Calculated properties

gaseous NiH(iPr-amd)⁺, quartet, cation of: (N,N'-diisopropylacetamidinato)hydridonickel by ωB97M-V//ωB97X-D3(BJ) (remark: the doublet is spin-contaminated, so the true gap may differ much; a ground state's spin is unsure) => electronic energy of the doublet relative to the quartet 0.14 eV
gaseous CoCp(C2Me2)⁺, quartet, cation of: (2-butyne)(cyclopentadienyl)cobalt by PBE0-D3(BJ)//ωB97X-D3(BJ) (remark: the doublet is spin-contaminated, so the true gap may differ much) => electronic energy of the doublet relative to the quartet 0.44 eV